Task: estimate the transition-state theory on ωB97M-V//r²SCAN+rVV10 result for the reaction N-H* + RuCp2 → N-Ru(C5H5)* + CpH (RuCp2 = bis(cyclopentadienyl)ruthenium) on (0001) surface of β-Si3N4 bearing 6.0 chlorine atoms and 6.0 NH groups per square nanometer (1.50 nm² cell, gas at 10 Pa) (remark: r2SCAN+rVV10 missed its lab check on sticking probabilities; a higher saddle may lie on the way).
Answer: log₁₀ of the net reaction rate per surface site (s⁻¹) at 150 °C, side reactions ignored -55.3, log₁₀ of the net reaction rate per surface site (s⁻¹) at 250 °C, side reactions ignored -44.6, log₁₀ of the net reaction rate per surface site (s⁻¹) at 350 °C, side reactions ignored -37.4 and log₁₀ of the net reaction rate per surface site (s⁻¹) at 450 °C, side reactions ignored -32.1

Task: estimate the transition-state theory on rev-vdW-DF2//r²SCAN+rVV10 result for the reaction Hf(NMe2)4 → C8H23HfN4* + H* (by C-H scission; Hf(NMe2)4 = tetrakis(dimethylamido)hafnium) at a full inhibitor layer of octylphosphonic acid (bound by OctPO3H2 → PC8H18O3* + ½ H2; 5.4 per nm²), less one molecule per cell, on bare tungsten(110) (1.48 nm² cell, gas at 10 Pa) (remark: not checked against measurements; from a constrained structure, not a true saddle; the final products' energy is unknown; the inhibitors move aside, over an unknown barrier; the reference layer relaxed to a lower form; with estimated vibrations).
Answer: log₁₀ of the net reaction rate per surface site (s⁻¹) at 150 °C, side reactions ignored -82.9, log₁₀ of the net reaction rate per surface site (s⁻¹) at 250 °C, side reactions ignored -68.4 and log₁₀ of the net reaction rate per surface site (s⁻¹) at 350 °C, side reactions ignored -58.5

Task: estimate the transition-state theory on optB88-vdW//r²SCAN+rVV10 result for the reaction HfCp(NMe2)3 → Hf(C5H5)(NMe2)2* + NMe2* (HfCp(NMe2)3 = (cyclopentadienyl)tris(dimethylamido)hafnium) on bare W-terminated (0001) WC (0.88 nm² cell, gas at 10 Pa) (remark: r2SCAN+rVV10 missed its lab check on sticking probabilities; crowded by its periodic images; the product can fall back, so it assumes a further step that takes 1 s; with estimated vibrations).
Answer: log₁₀ of the net reaction rate per surface site (s⁻¹) at 150 °C, side reactions ignored -9.4, log₁₀ of the net reaction rate per surface site (s⁻¹) at 250 °C, side reactions ignored -7.7, log₁₀ of the net reaction rate per surface site (s⁻¹) at 350 °C, side reactions ignored -6.6 and log₁₀ of the net reaction rate per surface site (s⁻¹) at 450 °C, side reactions ignored -5.8

Q: What does transition-state theory on optB88-vdW//r²SCAN+rVV10 give for the reaction O-H* + MoO2Cl2 → O-MoO2Cl* + HCl at a full inhibitor layer of (dimethylamino)trimethylsilane (bound by SiMe3(NMe2) + H* → SiC3H9* + C2H7N; 3.0 per nm²) on hydroxylated m-ZrO2(-111), bridging OH coverage 4.5 nm⁻² (1.33 nm² cell, gas at 10 Pa) (remark: not checked against measurements; from a constrained structure, not a true saddle; the top may be a constrained point on the way into the layer; with estimated vibrations)?
A: The log₁₀ of the net reaction rate per surface site (s⁻¹) at 250 °C, side reactions ignored is -10.5, the log₁₀ of the net reaction rate per surface site (s⁻¹) at 400 °C, side reactions ignored is -8.5 and the log₁₀ of the net reaction rate per surface site (s⁻¹) at 550 °C, side reactions ignored is -7.2.